Simulation summary

Crystal; Case; Method; Remark; E_ads − E_ads(clean surface), positive if weaker [eV]
CH₃CH(CH₃)OH adsorbed on the (0001) surface of Ru precovered with 3.1 Me-amd per nm²; 1.59 nm² cell, Me-amd: N,N'-dimethylacetamidinate; optB88-vdW//rev-vdW-DF2; "the same calculation in rev-vdW-DF2 missed its lab check on clean surfaces; the clean surface's cell may differ in width; it binds differently on the clean surface"; 0.43
CH₂ on acac-precovered Mo(110) (2.3 acac/nm²); 1.75 nm² cell, acac: acetylacetonate; RPBE//rev-vdW-DF2; "the same calculation in rev-vdW-DF2 missed its lab check on clean surfaces; the layer rearranges into a lower form than its reference; the clean surface's cell may differ in width"; 0.32
SiH₂I on the N(CH₃)₂-modified NbSi₂(10-12) slab (silicon termination, initial N(CH₃)₂ surface density 3.9 per nm²); 1.53 nm² cell; r2SCAN+rVV10//rev-vdW-DF2; "the same calculation in rev-vdW-DF2 missed its lab check on clean surfaces; the layer rearranges into a higher form than its reference, and a lower one may exist; a bond is so stretched that an adsorbate may be little more than its pieces"; 0.61
AlI3 adsorbed on Al-terminated θ-CuAl2(001) precovered with 2.2 dmap per nm²; 1.83 nm² cell, dmap: 1-dimethylamino-2-propoxide; rev-vdW-DF2; "this method missed its lab check on clean surfaces; the surface itself rearranges; an adsorbed state may be short-lived; the clean surface's cell may differ in width"; 0.12
atomic Cl adsorbed on Co/Si-terminated CoSi(100) precovered with 0.6 iPr-dad per nm²; 1.56 nm² cell, iPr-dad: 1,4-diisopropyl-1,4-diazabutadiene; rev-vdW-DF2; "this method missed its lab check on clean surfaces; the clean surface's cell may differ in width"; -0.16
MoBr4 adsorbed on Si-terminated Mo3Si(110) precovered with 3.7 N(CH3)2 per nm²; 1.35 nm² cell; rev-vdW-DF2; "this method missed its lab check on clean surfaces; the layer rearranges into a higher form than its reference, and a lower one may exist; it may split as it lands; the search may have missed a lower arrangement of the layer"; 1.35
atomic H adsorbed on Si-terminated CoSi2(111) precovered with 1.3 iPr-amd per nm²; 1.49 nm² cell, iPr-amd: N,N'-diisopropylacetamidinate; optB88-vdW//rev-vdW-DF2; "the same calculation in rev-vdW-DF2 missed its lab check on clean surfaces; the clean surface's cell may differ in width"; 0.00
Ni(iPr-dad)2 adsorbed on Ni/Si-terminated NiSi(111) precovered with 2.6 H per nm²; 1.54 nm² cell, iPr-dad: 1,4-diisopropyl-1,4-diazabutadiene; RPBE//rev-vdW-DF2; "the same calculation in rev-vdW-DF2 missed its lab check on clean surfaces; it binds differently on the clean surface"; -0.34